When cubic LiMnRu2 in Fm-3m is calculated with DFT (r2SCAN) (remark: not the ground state; doubtful), the ΘD (elastic) is 258.8 K.
We ran GFN1-xTB (tight binding) on hexagonal close-packed Ru and found that its ΘD (elastic) is 478.8 K. In the lab, Ru (P63/mmc) shows a Debye temperature of 600 K (0 K).
We ran DFT (r2SCAN) on monoclinic BeS3SeZn3 in Cm and found that its ΘD (elastic) is 381.6 K.
When trigonal CdH6Sr2 in P-3m1 (on the lattice of Sr2MgH6) is calculated with DFT (r2SCAN), the ΘD (elastic) is 421.7 K.
When LiCrS2 in C2/m is calculated with PET-OMat-S (machine-learned potential), the ΘD (elastic) is 447.5 K.
When V3In in Cmcm (on the lattice of V3Al) is calculated with DFT-PBEsol, the ΘD (elastic) is 438.1 K.
When Pt2NiAg3 in C2/m (on the lattice of Pt2NiCu3) is calculated with DFT (r2SCAN), the ΘD (elastic) is 370.7 K.
We ran DFT (r2SCAN) on tetragonal At2Hg in I-42d and found that its ΘD (elastic) is 71.83 K.
We ran DFT-PBEsol on TaMo6Cr in Cmmm and found that its ΘD (elastic) is 441.8 K.
We ran DFT (r2SCAN) on orthorhombic RhV in Pmma and found that its ΘD (elastic) is 409.9 K.
When orthorhombic Al2Ga3Zr3 in Pmmm is calculated with DFT-PBEsol, the ΘD (elastic) is 413.1 K.
When La8As2Te4SeS in C2/m is calculated with DFT (r2SCAN), the ΘD (elastic) is 248.4 K.
We ran DFT (r2SCAN) on trigonal AsB3GaN3 in P3m1 and found that its ΘD (elastic) is 735.5 K.
We ran hybrid DFT (HSE06) on tetragonal HfNbPbTi in P4mm and found that its ΘD (elastic) is 279.8 K.
We ran hybrid DFT (HSE06) on tetragonal AlCd2LiSe4 in I-4 and found that its ΘD (elastic) is 225.4 K.
When rhombohedral Mn2MoN in R3m is calculated with PET-OMat-S (machine-learned potential), the ΘD (elastic) is 484.6 K.